DFT results

## Ca3PtGa3Ge2 (#189)
r2SCAN results
ε″ (interband, 0.5 eV): 7.4
ε″ (interband, 0.75 eV): 15
ε″ (interband, 1 eV): 16
ε″ (interband, 1.25 eV): 22
ε″ (interband, 1.5 eV): 23
ε″ (interband, 2 eV): 25